amorphous SiO₂ with a surface OH density of 4.1 nm⁻², band of the Si-O stretch of OH bonded to Si (mixed with the bend of OH bonded to Si; the lower in wavenumber of 2 such; one mode per cell) at the reacting site after the step O-H* + Si(nPr)Cl3 → O-Si(nPr)Cl2* + HCl, supercell cross-section 1.5 nm² by GGA-PBEsol (remark: one small patch, and a learned potential made the glass; the product may have lower forms) → ⟨d⟩ of the stretching bonds 1.637 Å